Hf1 Mg1 N2 (space group I41/amd); HSE06; lowest optical phonon at the zone centre (negative if imaginary) 135.9 cm⁻¹